Simulation summary

[rev-vdW-DF2] sublimation 1/3 Al3(NMe2)3H6(s) → AlC2H8N(g), molecular crystal, space group P21/c, 4 formula units per primitive cell (remark: this method missed its lab check on differences between like compounds; this functional's sublimation energies depend on the pseudopotentials): static-lattice sublimation energy = 153.8 kJ/mol, enthalpy of sublimation at 298 K = 147.0 kJ/mol
[HSE06] LaIr5 (P6/mmm), r2SCAN structure: mean Fermi velocity v_F = 5.53 ×10⁵ m/s
[scalar-relativistic LDA] single gas-phase pair of neutral Zr and Bi atoms, lowest electronic state found, classical scattering by the repulsive part of the potential, by centre-of-mass energy (remark: not checked against measurements): momentum-transfer cross section at 100 eV = 5.82 Å², momentum-transfer cross section at 300 eV = 3.69 Å², momentum-transfer cross section at 1000 eV = 2.09 Å², momentum-transfer cross section at 3000 eV = 1.15 Å²
[ωB97M-V//ωB97X-D3(BJ)] the gas-phase dissociation MoO2Cl(OtBu)⁺ → MoO2Cl⁺ + OtBu (remark: not checked against measurements): reaction energy for dissociation at 0 K = 3.65 eV
[GGA-PBEsol] trititanium aluminide (P6_3/mmc), anti-site disordering, long-range order parameter 0.75, where 1 is ordered and 0 random: DOS at E_F = 0.77 states/(eV atom), E − E_perfect per atom = 0.046 eV per atom
[r2SCAN+rVV10] initially unpassivated silver (100) surface with bromine adsorbed to an areal density of 0.8 atoms/nm², reaction 1/2 Br2(g) → Br(surface), 1.33 nm² cell (remark: this method missed its lab check): cumulative average reaction energy up to this coverage, starting from zero = -2.09 eV
[r2SCAN+rVV10] organosilicate glass (SiCOH) with one methyl group to three Si (modelled as Si30C10O55H30), reaction Si-O + H2O → Si-OH + H-O of one molecule with one Si-O bond, at one 1.62 Å bond picked for a low transition state, with the attacked Si bonded to 4 O, and the leaving O to 2 Si at an angle of 122° to the bond, at the transition state (remark: the glass is a bond-switching model): Bader charge on the attacked Si atom = 3.26 e, Bader charge on the leaving O atom = -1.56 e, Bader charge of the oxygen from the molecule = -1.38 e, transferred-H Bader charge = 0.66 e
[optB88-vdW//rev-vdW-DF2] atomic Cl adsorbed on Al-terminated θ-CuAl2(001) precovered with 4.1 CH3 per nm², 1.46 nm² cell (remark: the same calculation in rev-vdW-DF2 missed its lab check on clean surfaces; the surface itself rearranges): ΔE_ads (negative for stable adsorption) = -3.93 eV, change in E_ads with respect to the pristine surface (positive = less strongly bound) = 0.01 eV
[r2SCAN (VASP)] boron phosphide (F-43m), Ge replacing B at the coherent twin interface with (111) twin plane, a rotation twin, charge +1, relative to its site in the bulk on the polar fault's lower-energy side (remark: not checked against measurements; uncertain by about 0.005 eV from the potential step across the fault): relative energy of the site in a hexagonally stacked layer 1.0 Å from the fault centre towards the anion-terminated face = -0.089 eV, E_seg (cubic stacking, 1.6 Å from the fault midplane toward the cation face) = 0.010 eV, relative energy of the site in a cubic-stacked layer 3.6 Å from the fault centre towards the anion-terminated face = 0.003 eV, E_seg (cubic stacking, 4.3 Å from the fault midplane toward the cation face) = 0.044 eV, E_seg (cubic stacking, 6.9 Å from the fault midplane toward the cation face) = 0.045 eV
[DD-PBE0 on HSE06 geometries] zinc-blende GaAs (F-43m), vacancy of Ga, charge 0, spin 3/2, about C3v symmetry, nucleus: As with 3 Ga at 2.46 Å, with the most spin: spin density integrated over the atom's Voronoi cell = 0.518 electrons
[GGA-PBEsol] wurtzite GaN with Mg on 4.17% of the cation sites and Ti on 4.17% of the cation sites, stress-free, one quasi-random Ga44Mg2Ti2N48 cell, single domain (remark: not checked against measurements): stiffness coefficient C11 = 328 GPa, stiffness coefficient C12 = 128 GPa, stiffness coefficient C13 = 97 GPa, stiffness coefficient C33 = 354 GPa, stiffness coefficient C44 = 86 GPa
[transition-state theory on ωB97M-V] gas-phase reaction CoCl2(tmeda) + H2 → CoHCl(tmeda) + HCl, tmeda: tetramethylethylenediamine (remark: not checked against measurements; the saddle lies below the separated products; oxidative addition wasn't searched): log10 k_eff (s⁻¹) per molecule at 100 Pa co-reactant pressure and 200 °C = -9.8, log10 k_eff (s⁻¹) per molecule at 100 Pa co-reactant pressure and 300 °C = -7.4, log10 k_eff (s⁻¹) per molecule at 100 Pa co-reactant pressure and 400 °C = -5.7
[transition-state theory on r2SCAN+rVV10] methylated amorphous SiO2 (a model of SiOCH), with 2.8 Si-CH3 and 1.4 OH per nm², reaction O-H* + EtI → O-C2H5* + HI (EtI = iodoethane), 1.45 nm² cell, gas at 10 Pa (remark: this method missed its lab check on sticking probabilities; one patch of a glass that a learned potential made; the slab may have a lower form): k_B T² d ln k/dT for the reaction from the adsorbed state at 250 °C = 2.01 eV, log10 of the pre-exponential factor for the reaction from the adsorbed state in s⁻¹ at 250 °C = 13.0, log10 of the forward rate constant from the adsorbed state (s⁻¹) at 250 °C = -6.4, log10 of the backward rate constant (s⁻¹) at 250 °C = -2.2, lg of the reactive collision probability at the surface at 250 °C = -18.8
[r2SCAN + Kubo-Greenwood on PBEsol geometries] iridium monosilicide (Pnma), anti-site disordering, long-range order parameter 0.50, where 1 is ordered and 0 random, atoms at rest, averaged over directions (remark: not checked against measurements; the true value may be far higher, owing to localization; part may come from the host's own distortion; the lattice partly rebuilt itself on relaxing; a cell changed shape, which a film might not allow; not fully relaxed): ρ_res = 325 μΩ·cm
[r2SCAN+rVV10//rev-vdW-DF2] reaction of adsorbed ScBr with adsorbed H to give adsorbed Sc and adsorbed HBr on Al/Sc-terminated Al3Sc(111) (remark: the same calculation in rev-vdW-DF2 missed its lab check; no saddle, and the path may rise further): proposed-path barrier height with the reactants adsorbed far apart as the zero of energy = 3.28 eV
[ωB97M-V//ωB97X-D3(BJ)] the gas-phase dissociative electron attachment e⁻ + GeH(SiH3) → Ge(SiH3)⁻ + H (remark: not checked against measurements): minimum energy thermochemically required for the reaction at 0 K = 1.31 eV